First-principles data

r2SCAN+rVV10 gives MoO$_2$Cl$_2$ on the fluorinated rutile TiO$_2$(110) surface carrying 5.2 terminal and 5.2 bridging F atoms per nm² (molecular adsorbate, areal density 0.87 nm⁻²) (remark: the surface is metastable, as it has a lower form) a shortest bond from adsorbate Mo to surface F of 2.14 Å, a shortest bond from adsorbate O to surface Ti of 1.92 Å, a largest change in Mo-O bond length on adsorption of 0.134 Å and a largest change in Mo-Cl bond length on adsorption of 0.043 Å.